Calculated properties

Calculations on Cu(iPr-amd) adsorbed on Al-terminated θ-CuAl2(001) precovered with 21.9 Cu per nm² (1.83 nm² cell, iPr-amd: N,N'-diisopropylacetamidinate) with rev-vdW-DF2 (remark: the surface itself rearranges; the layer rearranges into a lower form than its reference; the layer is metastable) yield a minimum Cu(ads)-Cu(surf) bond distance of 2.40 Å, a nearest surface Cu distance from adsorbate N of 2.03 Å, a d_max(C-C) within the adsorbate of 1.53 Å, a length of the Cu–N bond in the adsorbed state of 1.96 Å and a r_max(C–N), adsorbate-internal bonds of 1.50 Å. With rev-vdW-DF2, we obtain for Cu(cod) adsorbed on Cu(111) (cod: 1,5-cyclooctadiene) a minimum Cu(ads)-Cu(surf) bond distance of 2.40 Å, a r_max(Cu–C), adsorbate-internal bonds of 2.30 Å and a d_max(C-C) within the adsorbate of 1.55 Å.